Simulation summary

r2SCAN+rVV10 run on Ge₁₄Sb₂₀Se₆₆ glass (remark: a learned potential made the glass; its conductivities tend to be high) finished: k_min(300 K) in the Cahill-Pohl model = 0.26 W/(m·K), high-temperature k_min from the Cahill model = 0.26 W/(m·K), compressional wave velocity = 2.18 km s⁻¹, transverse elastic wave velocity = 1.19 km s⁻¹
r2SCAN+rVV10 run on Ge₃₉Se₅₄Te₇ glass (remark: a learned potential made the glass) finished: average BEC of Ge = 2.22 e, average BEC of Se = -1.48 e, average BEC of Te = -1.08 e